r2SCAN+rVV10 with HSE06 band edges predicts that a lithium atom occupying a magnesium lattice site in ordered Mg$_{0.25}$Cd$_{0.75}$S [P$\bar{4}$3m] has an unpaired electron count at charge +1 of 0.00, an unpaired electron count at charge 0 of 1 and an unpaired electron count at charge -1 of 0.00.
r2SCAN with HSE06 band edges gives a chlorine atom occupying a sulfur lattice site in MgMo$_3$S$_4$ [P$\bar{1}$] (atomic position 2i: 0.21, 0.67, 0.2) an unpaired electron count at charge +1 of 0.00 and an unpaired electron count at charge 0 of 1.
r2SCAN+rVV10 with HSE06 band edges gives the cadmium vacancy in ordered Hg$_{0.25}$Cd$_{0.75}$Se [Pmn2$_1$] (Wyckoff site 4b, x = 0.25, y = 0.67, z = 0.0) an unpaired electron count at charge +2 of 0.00, an unpaired electron count at charge 0 of 0.00, an unpaired electron count at charge -1 of 1 and an unpaired electron count at charge -2 of 0.00.
r2SCAN+rVV10 with HSE06 band edges gives a fluorine atom occupying a tellurium lattice site in 2H-tungsten(IV) telluride [P6$_3$/mmc] an unpaired electron count at charge +1 of 0.00, an unpaired electron count at charge 0 of 1 and an unpaired electron count at charge -1 of 0.00.
r2SCAN with HSE06 band edges gives a beryllium atom occupying a boron lattice site in praseodymium orthoborate (PrBO$_3$) [Pnma] an unpaired electron count at charge +1 of 0.00, an unpaired electron count at charge 0 of 1 and an unpaired electron count at charge -1 of 0.00.
r2SCAN with HSE06 band edges predicts that a zinc-on-sulfur antisite defect in ordered Mg$_{0.25}$Zn$_{0.75}$S [P$\bar{4}$3m] has an unpaired electron count at charge +4 of 0.00, an unpaired electron count at charge +2 of 0.00, an unpaired electron count at charge +1 of 1, an unpaired electron count at charge 0 of 0.00 and an unpaired electron count at charge -1 of 1.
r2SCAN with HSE06 band edges predicts that interstitial In in chalcopyrite CuInSe2 [I-42d] (remark: further charges may be stable) has an unpaired electron count at charge +2 of 1 and an unpaired electron count at charge +1 of 0.00.
r2SCAN with HSE06 band edges gives Sb on Ge's site in Zn2GeSiP4 [I-4] an unpaired electron count at charge +1 of 0.00, an unpaired electron count at charge 0 of 1 and an unpaired electron count at charge -1 of 0.00.
r2SCAN with HSE06 band edges gives Al vacancy in Al2(CN2)3 [R-3c] an unpaired electron count at charge -2 of 1 and an unpaired electron count at charge -3 of 0.00.
r2SCAN with HSE06 band edges gives O on F's site in Sr2BN2F [Pnma] (remark: further charges may be stable) an unpaired electron count at charge 0 of 1 and an unpaired electron count at charge -1 of 0.00.
r2SCAN+rVV10 with HSE06 band edges predicts that the strontium vacancy in SrCaTeSe [R3m] has an unpaired electron count at charge -1 of 1 and an unpaired electron count at charge -2 of 0.00.
r2SCAN+rVV10 with HSE06 band edges gives a lanthanum atom occupying a barium lattice site in BaSb$_2$Se$_4$ [P2$_1$/c] (atomic position 4e: 0.34, 0.7, 0.9) (remark: further charges may be stable) an unpaired electron count at charge +1 of 0.00 and an unpaired electron count at charge 0 of 1.